First-principles data

1. LaY₂Mg₃Ir₂Pd [#38]: DFT (r2SCAN) ε1 at 633 nm -3.7, imaginary dielectric function ε2(633 nm) 19